Simulation summary

According to r²SCAN, rhombohedral Ca2MgZn16 in R3m has a states at the Fermi level of 0.32 per eV per atom.

According to r²SCAN, hexagonal Ba2NiCuAs2 in P-6m2 has a states at the Fermi level of 0.42 per eV per atom.